With r2SCAN meta-GGA, we obtain for Zr substituting for Hf in Ti2Hf2MoC5 in R-3m (1 in 8) a lattice constant a of 3.154 Å, a lattice constant c of 38.69 Å, a mean distance from the doped site to its 6 nearest neighbours of 2.291 Å and a change in volume per atom of 0.242 %.
With r2SCAN meta-GGA, we obtain for Al_B in CuBSSe in I212121 (substituted fraction x = 1/10) a lattice constant a of 5.070 Å, a lattice constant b of 5.250 Å, a lattice constant c of 9.520 Å, a mean distance from the doped site to its 4 nearest neighbours of 2.288 Å and a change in volume per atom of 2.793 %.
Calculations on a vanadium atom occupying a tantalum lattice site (site 1 of 2) in 4Hb-tantalum disulfide (substituted fraction x = 1/12) with r2SCAN+D3(BJ) yield a lattice constant a of 3.346 Å, a lattice constant c of 23.76 Å, a mean distance from the doped site to its 6 nearest neighbours of 2.424 Å and a change in volume per atom of 0.320 %.
Calculations on Al_Zn in Ca3Ni2Zn2Sb4 in P-3m1 (substituted fraction x = 1/6) with r2SCAN meta-GGA yield a lattice constant a of 4.334 Å, a lattice constant c of 16.20 Å, a mean distance from the doped site to its 7 nearest neighbours of 2.894 Å and a change in volume per atom of 0.408 %.
Calculations on Y2ZnMnO6 in C2/m with r2SCAN meta-GGA yield a lattice constant a of 9.320 Å, a lattice constant b of 5.311 Å and a lattice constant c of 5.371 Å.
Calculations on Cu2Bi5O12 in C2/m with r2SCAN meta-GGA yield a lattice constant a of 12.52 Å, a lattice constant b of 6.037 Å and a lattice constant c of 7.056 Å.
Calculations on Ag_Ir in LaIrNi2 in R3m (substituted fraction x = 1/8) with r2SCAN meta-GGA yield a lattice constant a of 4.238 Å, a lattice constant c of 14.56 Å, a mean distance from the doped site to its 7 nearest neighbours of 2.652 Å and a change in volume per atom of 0.066 %.
With r2SCAN meta-GGA, we obtain for Sb_Zr (6-fold site) in hexagonal zirconium monoxide in P-62m (11.1% Sb-doped) a lattice constant a of 5.303 Å, a lattice constant c of 3.309 Å, a mean distance from the doped site to its 6 nearest neighbours of 2.544 Å and a change in volume per atom of 4.380 %.
Calculations on Li4CdP2 in R-3m with DFT (PBEsol) yield a lattice constant a of 4.336 Å and a lattice constant c of 24.06 Å.
With r2SCAN meta-GGA, we obtain for W_Hf (11-fold site) in Hf3NbAl2 in P-3m1 (substituted fraction x = 1/18) a lattice constant a of 4.754 Å, a mean distance from the doped site to its 11 nearest neighbours of 2.920 Å and a change in volume per atom of -0.693 %.
With r2SCAN meta-GGA, we obtain for Mg3Y3AuCu2 in P-62m a lattice constant a of 7.472 Å, a lattice constant c of 4.063 Å, a density of 5.611 g/cm³, a mean distance to the nearest neighbour of 2.868 Å and a shortest distance between two atoms of 2.748 Å.
Calculations on Al_Pd (next to 7 Pd and 5 Ti) in Ti2Pd3 in C2/m (substituted fraction x = 1/18) with DFT (PBEsol) yield a lattice constant a of 4.712 Å, a lattice constant b of 14.07 Å, a lattice constant c of 4.551 Å, a mean distance from the doped site to its 12 nearest neighbours of 2.760 Å and a change in volume per atom of 0.124 %.
Calculations on NaAg2InCl6 in R3 with r2SCAN meta-GGA yield a lattice constant a of 6.809 Å and a lattice constant c of 18.15 Å.
With r2SCAN meta-GGA, we obtain for Sc6Zn5Si in Cmmm a lattice constant a of 4.689 Å, a lattice constant b of 14.12 Å, a lattice constant c of 6.615 Å, a density of 4.737 g/cm³, a mean distance to the nearest neighbour of 2.822 Å and a shortest distance between two atoms of 2.788 Å.
Calculations on Bi_S in cubic zinc sulfide (substituted fraction x = 1/16) with r2SCAN meta-GGA yield a lattice constant a of 5.444 Å, a mean distance from the doped site to its 4 nearest neighbours of 2.601 Å and a change in volume per atom of 3.103 %.
With r2SCAN meta-GGA, we obtain for Sr_K (site 2 of 2) in K2NaSbCl6 in R3 (substituted fraction x = 1/8) a lattice constant a of 7.458 Å, a lattice constant c of 18.62 Å, a mean distance from the doped site to its 6 nearest neighbours of 2.935 Å and a change in volume per atom of 1.431 %.
With r2SCAN meta-GGA, we obtain for Zr_Pd in kotulskite (palladium monotelluride) (substituted fraction x = 1/16) a lattice constant a of 4.204 Å, a lattice constant c of 5.789 Å, a mean distance from the doped site to its 8 nearest neighbours of 2.913 Å and a change in volume per atom of 1.947 %.
With r2SCAN meta-GGA, we obtain for Mg3La4Y in P4/mmm a lattice constant a of 3.958 Å and a lattice constant c of 16.67 Å.
With HSE06 hybrid DFT, we obtain for LaCO in C2/m a lattice constant a of 7.058 Å, a lattice constant b of 3.995 Å and a lattice constant c of 7.345 Å.
Calculations on Au substituting for Hg (site 2 of 2) in BeHg3Te4 in Amm2 (1 in 12) with r2SCAN meta-GGA yield a lattice constant a of 4.438 Å, a lattice constant b of 8.955 Å, a lattice constant c of 12.72 Å, a mean distance from the doped site to its 4 nearest neighbours of 2.692 Å and a change in volume per atom of -1.139 %.
With r2SCAN meta-GGA, we obtain for S_C in cubic titanium carbide (substituted fraction x = 1/27) a lattice constant a of 4.353 Å, a mean distance from the doped site to its 6 nearest neighbours of 2.318 Å and a change in volume per atom of 1.727 %.
With r2SCAN meta-GGA, we obtain for Zn_Ga (site 3 of 5) in Ga7BAs4Sb4 in Amm2 (substituted fraction x = 1/14) a lattice constant a of 4.053 Å, a lattice constant b of 8.171 Å, a lattice constant c of 23.38 Å, a mean distance from the doped site to its 4 nearest neighbours of 2.484 Å and a change in volume per atom of -0.427 %.
Calculations on Ca_Y in Y2Rh3Ge in R-3m (substituted fraction x = 1/8) with r2SCAN meta-GGA yield a lattice constant a of 5.572 Å, a lattice constant c of 11.81 Å, a mean distance from the doped site to its 16 nearest neighbours of 3.168 Å and a change in volume per atom of -0.042 %.
With DFT (PBEsol), we obtain for Er substituting for W in WO3 in P4/nmm (25% Er) a lattice constant a of 5.462 Å, a lattice constant c of 4.026 Å, a mean distance from the doped site to its 6 nearest neighbours of 2.102 Å and a change in volume per atom of 8.138 %.